Calculated properties

Calculations on an O atom (bonded to 1 In, 1 Ga and 2 Zn; 3.84 Å from the defect) at interstitial H (charge -1; as H on metal; nearest metals Zn at 1.8 Å, In at 2.0 Å, Zn at 2.6 Å, Ga at 2.8 Å and Ga at 2.9 Å) in amorphous In-Ga-Zn oxide (In:Ga:Zn = 1:3:2) with r2SCAN meta-GGA (remark: not checked against measurements; a learned potential made the glass; usually not the lowest form at this charge; without the cell's charged background, about 0.2 eV higher per unit of positive charge; with the core hole its sign may differ) yield an initial-state chemical shift of the O 1s binding energy from its mean in the defect-free film of 0.48 eV and a ΔE_B(O 1s, initial state) with respect to the same site in the defect-free cell of -0.12 eV.

With r2SCAN meta-GGA, we obtain for an O atom (bonded to 2 Ga and 2 Zn; 2.59 Å from the defect) at an O vacancy (charge +2; the missing O was bonded to 2 Ga and 1 Zn; nearest metals Ga at 1.8 Å, Zn at 2.5 Å, Ga at 2.6 Å, Ga at 2.7 Å and Ga at 3.4 Å) in amorphous Ga-Zn-O with Ga:Zn = 1:1 (remark: not checked against measurements; a learned potential made the glass; includes a lasting rearrangement of the glass; without the cell's charged background, about 0.2 eV higher per unit of positive charge; with the core hole its sign may differ) an initial-state chemical shift of the O 1s binding energy from its mean in the defect-free film of 0.79 eV and a ΔE_B(O 1s, initial state) with respect to the same site in the defect-free cell of 0.38 eV.

Calculations on an O atom (bonded to 3 Ga; 2.75 Å from the defect) at an O vacancy holding two H (charge +2; as one H on metal and a hydroxyl; the missing O was bonded to 3 Ga; nearest metals Ga at 1.6 Å, Ga at 2.6 Å, Ga at 3.0 Å, Ga at 3.3 Å and Ga at 3.3 Å) in amorphous Ga-Zn-O with Ga:Zn = 5:1 with r2SCAN meta-GGA (remark: not checked against measurements; a learned potential made the glass; without the cell's charged background, about 0.2 eV higher per unit of positive charge; with the core hole its sign may differ) yield an initial-state chemical shift of the O 1s binding energy from its mean in the defect-free film of 0.58 eV and a ΔE_B(O 1s, initial state) with respect to the same site in the defect-free cell of 0.25 eV.

With r2SCAN meta-GGA, we obtain for an O atom (bonded to 3 In and 1 Zn; 3.73 Å from the defect) at an O vacancy holding one H (charge +1; as H on metal; the missing O was bonded to 4 In; nearest metals In at 1.9 Å, In at 2.4 Å, In at 2.4 Å, In at 2.8 Å and Zn at 3.5 Å) in amorphous In-Zn-O with In:Zn = 2:1 (remark: not checked against measurements; a learned potential made the glass; without the cell's charged background, about 0.2 eV higher per unit of positive charge; with the core hole its sign may differ) an initial-state chemical shift of the O 1s binding energy from its mean in the defect-free film of 0.07 eV and a ΔE_B(O 1s, initial state) with respect to the same site in the defect-free cell of -0.04 eV.

Calculations on an O atom (bonded to 3 Ga; 2.45 Å from the defect) at an O vacancy (charge 0; the missing O was bonded to 3 Ga; nearest metals Ga at 1.4 Å, Ga at 1.7 Å, Ga at 2.5 Å, Ga at 3.3 Å and Ga at 3.4 Å) in amorphous Ga2O3 with r2SCAN meta-GGA (remark: not checked against measurements; a learned potential made the glass; with the core hole its sign may differ) yield an initial-state chemical shift of the O 1s binding energy from its mean in the defect-free film of 0.36 eV and a ΔE_B(O 1s, initial state) with respect to the same site in the defect-free cell of -0.03 eV.

Calculations on an O atom (bonded to 2 Ga and 1 Zn; 4.00 Å from the defect) at an O vacancy (charge 0; the missing O was bonded to 2 Ga and 1 Zn; nearest metals Zn at 1.5 Å, Ga at 1.9 Å, Ga at 2.4 Å, Ga at 2.9 Å and Zn at 3.2 Å) in amorphous Ga-Zn-O with Ga:Zn = 1:2 with r2SCAN meta-GGA (remark: not checked against measurements; a learned potential made the glass; includes a lasting rearrangement of the glass; with the core hole its sign may differ) yield an initial-state chemical shift of the O 1s binding energy from its mean in the defect-free film of 0.11 eV and a ΔE_B(O 1s, initial state) with respect to the same site in the defect-free cell of 0.12 eV.

Calculations on an O atom (bonded to 1 In and 2 Zn; to 2 In and 2 Zn without the defect; 3.85 Å from the defect) at interstitial H (charge -1; as a hydroxyl; nearest metals Ga at 2.4 Å, Zn at 2.5 Å, In at 2.6 Å, In at 2.8 Å and In at 2.9 Å) in In-Ga-Zn oxide (amorphous, 3:1:1 metal atomic ratio) with r2SCAN meta-GGA (remark: not checked against measurements; a learned potential made the glass; it may ionize in a larger cell; metals trap two of the electrons, and in HSE06 such forms are almost never as stable as charge +1; includes a lasting rearrangement of the glass; without the cell's charged background, about 0.2 eV higher per unit of positive charge; with the core hole its sign may differ) yield an initial-state chemical shift of the O 1s binding energy from its mean in the defect-free film of -0.27 eV and a ΔE_B(O 1s, initial state) with respect to the same site in the defect-free cell of 0.01 eV.

With r2SCAN meta-GGA, we obtain for an O atom (bonded to 1 In, 2 Ga and 1 Zn; 3.36 Å from the defect) at an O vacancy holding one H (charge -1; as H on metal; the missing O was bonded to 1 In and 2 Zn; nearest metals Zn at 1.7 Å, Zn at 1.9 Å, In at 2.3 Å, Ga at 3.3 Å and Ga at 3.7 Å) in amorphous In-Ga-Zn oxide (In:Ga:Zn = 1:2:1) (remark: not checked against measurements; a learned potential made the glass; metals trap two of the electrons, and in HSE06 such forms are almost never as stable as charge +1; without the cell's charged background, about 0.2 eV higher per unit of positive charge; with the core hole its sign may differ) an initial-state chemical shift of the O 1s binding energy from its mean in the defect-free film of 0.60 eV and a ΔE_B(O 1s, initial state) with respect to the same site in the defect-free cell of 0.02 eV.

With r2SCAN meta-GGA, we obtain for an O atom (bonded to 2 In and 2 Zn; to 1 In and 3 Zn without the defect; 3.24 Å from the defect) at an O vacancy with one H 3.7 Å away (charge -1; as H on metal; the missing O was bonded to 2 Ga and 1 Zn; the metals nearest to the vacant site are Zn at 1.4 Å, In at 1.9 Å, Zn at 2.3 Å, Ga at 3.0 Å and Zn at 3.3 Å) in In-Ga-Zn oxide (amorphous, 1:1:2 metal atomic ratio) (remark: not checked against measurements; a learned potential made the glass; metals trap two of the electrons, and in HSE06 such forms are almost never as stable as charge +1; without the cell's charged background, about 0.2 eV higher per unit of positive charge; with the core hole its sign may differ) an initial-state chemical shift of the O 1s binding energy from its mean in the defect-free film of -0.43 eV and a ΔE_B(O 1s, initial state) with respect to the same site in the defect-free cell of -0.54 eV.

With r2SCAN meta-GGA, we obtain for an O atom (neighbours In at 2.12 Å (which has 5 O), In at 2.13 Å (6 O), In at 2.22 Å (4 O), In at 2.52 Å (6 O); 3.56 Å from the defect) at an O vacancy holding one H (charge -1; as H on metal; the missing O was bonded to 3 In; nearest metals In at 1.8 Å, In at 2.2 Å, In at 2.2 Å, In at 2.9 Å and In at 3.6 Å) in In-Ga-Zn oxide (amorphous, 10:1:1 metal atomic ratio) (remark: not checked against measurements; a learned potential made the glass; it may ionize in a larger cell; metals trap two of the electrons, and in HSE06 such forms are almost never as stable as charge +1; without the cell's charged background, about 0.2 eV higher per unit of positive charge; with the core hole its sign may differ) an initial-state chemical shift of the O 1s binding energy from its mean in the defect-free film of -0.41 eV and a ΔE_B(O 1s, initial state) with respect to the same site in the defect-free cell of -0.43 eV.

With r2SCAN meta-GGA, we obtain for an O atom (bonded to 3 In; 3.01 Å from the defect) at an O vacancy with one H 3.7 Å away (charge -1; as H on metal; the missing O was bonded to 3 In; the metals nearest to the vacant site are In at 1.9 Å, In at 2.0 Å, In at 2.4 Å, In at 2.7 Å and Zn at 4.0 Å) in amorphous In-Zn-O with In:Zn = 5:1 (remark: not checked against measurements; a learned potential made the glass; the structure isn't a minimum in HSE06; it may ionize in a larger cell; metals trap two of the electrons, and in HSE06 such forms are almost never as stable as charge +1; without the cell's charged background, about 0.2 eV higher per unit of positive charge; with the core hole its sign may differ) an initial-state chemical shift of the O 1s binding energy from its mean in the defect-free film of -0.33 eV and a ΔE_B(O 1s, initial state) with respect to the same site in the defect-free cell of 0.02 eV.

With r2SCAN meta-GGA, we obtain for an O atom (bonded to 2 In and 1 Ga; 3.11 Å from the defect) at an O vacancy (charge +2; the missing O was bonded to 2 Ga and 1 Zn; nearest metals Ga at 2.0 Å, Ga at 2.3 Å, Ga at 2.6 Å, Zn at 2.7 Å and In at 3.4 Å) in In-Ga-Zn oxide (amorphous, 1:4:1 metal atomic ratio) (remark: not checked against measurements; a learned potential made the glass; includes a lasting rearrangement of the glass; without the cell's charged background, about 0.2 eV higher per unit of positive charge; with the core hole its sign may differ) an initial-state chemical shift of the O 1s binding energy from its mean in the defect-free film of 0.41 eV and a ΔE_B(O 1s, initial state) with respect to the same site in the defect-free cell of 0.28 eV.